Formula; Space group; Method; Enthalpy of formation [eV per atom]
trigonal HfRb₂I₆; P3̄m1; r2SCAN+rVV10; -1.36